First-principles data

Q: What does HSE give for monoclinic Cs$_{4}$SiGeS$_{6}$ (Cm, #8) (at 8 GPa)?
A: The maximum first-shell bond length around germanium is 2.264 Å and the volumetric change is -24.90 %.

Q: What does LDA give for YGeTe (P4/nmm)?
A: The average volume per atom is 23.7 Å^3/atom.

Q: What does HSE give for Nb4Ru (R-3m)?
A: The electronic density of states near the Fermi level (within about 0.4 eV) is 0.532 states/eV per atom, the shear modulus (VRH average) is 75.87 GPa, the VRH Young's modulus is 204.0 GPa, the elastic stiffness c11 is 318.4 GPa, the elastic stiffness c12 is 152.8 GPa and the elastic stiffness c13 is 187.4 GPa.

Task: estimate the GGA-PBEsol result for tetragonal Mg$_{6}$NiPtPd$_{4}$ (I4/mmm, #139) (remark: without LO-TO splitting).
Answer: highest phonon wavenumber at q = 0 (without LO–TO splitting) 329 cm⁻¹

Task: estimate the HSE result for trigonal Sc$_{3}$Rh$_{2}$ (P$\bar{3}$m1, #164) (on the lattice of Sc3Pt2).
Answer: computed band gap 0.00 eV

Q: What does WC give for InNiSn (P4/nmm)?
A: The computed band gap is 0.00 eV.

Q: What does LDA give for tetragonal Be$_{2}$GeSiP$_{4}$ (I$\bar{4}$, #82) (remark: doubtful: it includes the strain energy of another functional's geometry)?
A: The heat of formation is -0.34 eV atom⁻¹.

Task: estimate the r²SCAN+D3(BJ)-ATM result for orthorhombic YAgSSe (Cmm2, #35) (+2.25% uniaxial strain along [010], other dimensions held) (remark: doubtful).
Answer: static ε$_{r}$ 18.0

Q: What does HSE give for tetragonal Ag$_{9}$Li (P4/mmm, #123) (on the lattice of Ag9Cu)?
A: The computed band gap is 0.00 eV.

Q: What does GGA-PBEsol give for Y2SiTe (I41/amd)?
A: The heat of formation is -1.12 eV atom⁻¹.

Q: What does SevenNet-l3i5 (machine-learned potential) give for monoclinic MoP$_{2}$ (C2/m, #12) (at 6 GPa) (remark: without LO-TO splitting)?
A: The highest phonon wavenumber at q = 0 (without LO–TO splitting) is 439 cm⁻¹.

Q: What does rev-vdW-DF2 give for CoGa2 (P4/mmm)?
A: The elastic stiffness c13 is 79.99 GPa, the elastic stiffness c33 is 280.9 GPa, the elastic stiffness c44 is 59.31 GPa, the Poisson's ratio (Voigt–Reuss–Hill average) is 0.276, the polycrystalline longitudinal sound velocity is 5.356 km s⁻¹ and the shear sound speed (polycrystalline) is 2.979 km s⁻¹.

Q: What does HSE give for cubic Rb$_{2}$AuCl (Fm$\bar{3}$m, #225)?
A: The heat of formation is -1.06 eV atom⁻¹.

Q: What does HISS give for cubic Pt$_{7}$Zn (Fm$\bar{3}$m, #225) (remark: doubtful)?
A: The electronic density of states near the Fermi level (within about 0.2 eV) is 0.714 states/eV per atom.

Task: estimate the r²SCAN result for rock salt ZrC (+3% biaxial strain in the (110) plane).
Answer: density 6.269 g/cm3, mean nearest-neighbour distance 2.375 Å, d$_{min}$(C–first shell) 2.375 Å, maximum first-shell bond length around carbon 2.426 Å and out-of-plane strain ε$_{⊥}$ for the (110) orientation -1.422 %
Experiment gives unstrained ZrC (Fm-3m) a density of 6.7 g/cm³ (ceramic, bulk density).

Task: estimate the GGA-PBEsol result for orthorhombic NbTiC$_{2}$ (Pmmn, #59).
Answer: average volume per atom 10.5 Å^3/atom